Simulation summary

Calculations on InCrTe4 [C2/m, monoclinic] with r2SCAN+rVV10 yield a ⟨V_Bader⟩(In) of 20.4 Å3, a ⟨V_Bader⟩(Cr) of 12.6 Å3 and a ⟨V_Bader⟩(Te) of 33.9 Å3. Calculations on Nb14WAu [Cmmm, orthorhombic] with r2SCAN yield a ⟨V_Bader⟩(Nb) of 17.2 Å3, a ⟨V_Bader⟩(W) of 20.8 Å3 and a ⟨V_Bader⟩(Au) of 22.5 Å3. With r2SCAN, we obtain for BaNiAuSn2 [P4/nmm, tetragonal] a ⟨V_Bader⟩(Ba) of 25.5 Å3, a ⟨V_Bader⟩(Ni) of 18.4 Å3, a ⟨V_Bader⟩(Au) of 25.7 Å3 and a ⟨V_Bader⟩(Sn) of 24.9 Å3. Calculations on NiPtAu2Sn6 [P21/c, monoclinic] with r2SCAN yield a ⟨V_Bader⟩(Ni) of 15.0 Å3, a ⟨V_Bader⟩(Pt) of 24.2 Å3, a ⟨V_Bader⟩(Au) of 24.8 Å3 and a ⟨V_Bader⟩(Sn) of 22.3 Å3. With r2SCAN, we obtain for Ce3Pb2Sn5 [Cmmm, orthorhombic] a ⟨V_Bader⟩(Ce) of 23.1 Å3, a ⟨V_Bader⟩(Pb) of 30.1 Å3 and a ⟨V_Bader⟩(Sn) of 30.8 Å3. With r2SCAN, we obtain for KTl2MgF5 [Immm, orthorhombic] a ⟨V_Bader⟩(K) of 20.2 Å3, a ⟨V_Bader⟩(Tl) of 28.3 Å3, a ⟨V_Bader⟩(Mg) of 4.3 Å3 and a ⟨V_Bader⟩(F) of 14.8 Å3. With r2SCAN, we obtain for Ti3TaC4 [Pm-3m, cubic] a ⟨V_Bader⟩(Ti) of 7.8 Å3, a ⟨V_Bader⟩(Ta) of 10.4 Å3 and a ⟨V_Bader⟩(C) of 12.3 Å3. Calculations on Fr2Zn2Se3 [C2/m, monoclinic] with r2SCAN+rVV10 yield a ⟨V_Bader⟩(Fr) of 41.3 Å3, a ⟨V_Bader⟩(Zn) of 14.7 Å3 and a ⟨V_Bader⟩(Se) of 35.1 Å3. With r2SCAN+U, we obtain for BaFeF5 [P21/c] a ⟨V_Bader⟩(Ba) of 23.6 Å3, a ⟨V_Bader⟩(Fe) of 7.3 Å3 and a ⟨V_Bader⟩(F) of 14.9 Å3. Calculations on CdH2Cl2 [C2/m, monoclinic] with r2SCAN+rVV10 yield a ⟨V_Bader⟩(Cd) of 15.7 Å3, a ⟨V_Bader⟩(H) of 9.8 Å3 and a ⟨V_Bader⟩(Cl) of 30.1 Å3. With r2SCAN, we obtain for Ba2Zn3InAl4 [P-4m2, tetragonal] a ⟨V_Bader⟩(Ba) of 26.7 Å3, a ⟨V_Bader⟩(Zn) of 24.2 Å3, a ⟨V_Bader⟩(In) of 29.2 Å3 and a ⟨V_Bader⟩(Al) of 19.5 Å3. Calculations on C20H20S4Sn [I-4, tetragonal] with r2SCAN+rVV10 yield a ⟨V_Bader⟩(Sn) of 18.1 Å3, a ⟨V_Bader⟩(C) of 11.5 Å3, a ⟨V_Bader⟩(H) of 6.7 Å3 and a ⟨V_Bader⟩(S) of 26.4 Å3.